According to DFT-r2SCAN, Cd at the Ga position in orthorhombic AlGaPdRu (space group Pmmm) (site fraction 1/8) has a substitution energy of 1.02 eV. At the MACE-MPA-0 (machine-learned potential) level, Al substituting for Ag in alpha′-Ag3In (space group Pm-3m) (1 in 24) shows a substitution energy of 0.18 eV. At the DFT-PBEsol level, P substituting for Ge in Rb2CdGe (space group Cmcm) (1 in 8) (remark: doubtful) shows a substitution energy of -0.55 eV. According to optB86b-vdW, I at the Se position (site 2 of 3) in monoclinic CdMg2Se3 (space group Cc) (site fraction 1/18) (remark: doubtful: it includes the strain energy of another functional's geometry) has a substitution energy of 1.33 eV. At the DFT-PBEsol level, P at the N position in monoclinic BN2Zr4 (space group P21/m) (site fraction 1/8) (remark: doubtful: it relaxed to a cell whose proportions differ from the given one's by over 8%) shows a substitution energy of 2.22 eV. According to r2SCAN+rVV10, Sn at the Ga position in monoclinic Cd2CuGaS4 (space group Cm) (site fraction 1/4) (remark: doubtful: it includes the strain energy of another functional's geometry) has a substitution energy of 1.39 eV. According to MS-PBEl, Ti at the Zr position (8-fold site) in hexagonal Ir3Zr5 (space group P63/mcm) (site fraction 1/20) (remark: doubtful: it includes the strain energy of another functional's geometry) has a substitution energy of -0.24 eV. According to AM05, Ga at the In position in cubic InOSr3 (space group Pm-3m) (site fraction 1/8) (remark: doubtful: it includes the strain energy of another functional's geometry) has a substitution energy of 0.34 eV. According to DFT (LDA), Sb substituting for Se (site 4 of 4) in Zr3S2Se4 (space group P3m1) (1 in 16) (remark: doubtful: it includes the strain energy of another functional's geometry) has a substitution energy of 2.25 eV. At the rVV10 level, Mg at the Ta position (site 1 of 2) in 4Hb-tantalum disulfide (space group P63/mmc) (site fraction 1/12) shows a substitution energy of 0.45 eV. At the DFT-r2SCAN level, Pt at the Ag position (next to 3 Ga and 6 Sc) in trigonal AgGaSc (space group P31m) (site fraction 1/9) shows a substitution energy of -2.55 eV. At the WC level, Zr at the Mo position in β-Mn-type Al2CMo3 (site fraction 1/12) (remark: doubtful: it includes the strain energy of another functional's geometry) shows a substitution energy of -0.94 eV. According to r2SCAN+rVV10, Ge at the Bi position in a sheet of BiSiTe3 (site fraction 1/6) (remark: doubtful: it includes the strain energy of another functional's geometry) has a substitution energy of 1.03 eV. At the r2SCAN+SOC level, In substituting for Bi (11-fold site) in a sheet of CuBi (1 in 16) (remark: doubtful: it includes the strain energy of another functional's geometry) shows a substitution energy of 0.07 eV. According to DFT-PBEsol, Pt at the Rh position (4-fold site) in hexagonal Rh6Si4Y (space group P-6m2) (site fraction 1/18) has a substitution energy of -0.11 eV. At the DFT-HSE06 level, Pb substituting for Hg in cinnabar-type HgSe (space group P3221) (1 in 12) (remark: doubtful: it includes the strain energy of another functional's geometry) shows a substitution energy of -0.17 eV. According to DFT-PBEsol, Ni at the Cu position (site 2 of 2) in D0a AlCu3 (site fraction 1/24) has a substitution energy of -0.37 eV. At the DFT-HSE06 level, Ge at the Nb position in triclinic Cu3Nb2O8 (space group P-1) (site fraction 1/4) (remark: not the ground state; doubtful: it includes the strain energy of another functional's geometry) shows a substitution energy of 6.33 eV. At the DFT (LDA) level, Mn substituting for Ti (14-fold site) in Ti3SiC (space group Cmcm) (1 in 18) (remark: doubtful: it includes the strain energy of another functional's geometry) shows a substitution energy of 1.28 eV. At the DFT (LDA) level, Al substituting for Pt (next to 6 S) in Sn2Pt2S5Se3 (space group P3m1) (1 in 6) (remark: doubtful: it includes the strain energy of another functional's geometry) shows a substitution energy of -1.58 eV. According to PET-OMat-S (machine-learned potential), Ru at the Pt position in L12 Cu3Pt (site fraction 1/8) has a substitution energy of 1.79 eV. According to r2SCAN+rVV10, Mo at the Cd position in cinnabar-phase cadmium telluride (site fraction 1/12) (remark: doubtful: it includes the strain energy of another functional's geometry) has a substitution energy of 2.56 eV. According to mBEEF, O at the N position in tetragonal LaN2Rh2Sr (space group P-4m2) (site fraction 1/8) (remark: doubtful: it includes the strain energy of another functional's geometry) has a substitution energy of -2.20 eV. At the r2SCAN+D3(BJ) level, P substituting for O (site 2 of 4) in BiIO4 (space group Pca21) (1 in 16) shows a substitution energy of 4.64 eV. At the r2SCAN+SOC level, Pb at the Al position (site 2 of 6) in trigonal AgAl6Cu3 (space group P3m1) (site fraction 1/18) shows a substitution energy of 1.37 eV. According to DFT-r2SCAN, Te substituting for Se (site 2 of 3) in Pb7S4Se3 (space group P1) (1 in 6) (remark: doubtful: it includes the strain energy of another functional's geometry) has a substitution energy of 0.70 eV. At the DFT-r2SCAN level, Sb at the P position in tetragonal AsCaNi4P2 (space group P4/mmm) (site fraction 1/8) shows a substitution energy of 1.19 eV. At the optB88-vdW level, Ga at the Ir position in B2 AlIr (space group Pm-3m) (site fraction 1/16) (remark: doubtful: it includes the strain energy of another functional's geometry) shows a substitution energy of 2.75 eV. At the DFT-r2SCAN level, Si at the N position (next to 2 Ga and 2 In) in orthorhombic ordered In0.2Ga0.8N (space group Imm2) (site fraction 1/15) shows a substitution energy of 4.67 eV. According to DFT-HSE06, Sc at the La position in cubic La2O4Sr (space group Fd-3m) (site fraction 1/8) has a substitution energy of -0.27 eV. According to DFT-HSE06, Mo substituting for Cr in Rb3CrO8 (space group I-42m) (1 in 4) has a substitution energy of -0.91 eV. At the PET-OMAD-S (machine-learned potential) level, W at the Mo position (next to 4 Mo and 12 Ru) in rhombohedral Mo3Ru7Ti3 (space group R3m) (site fraction 1/12) shows a substitution energy of -0.08 eV.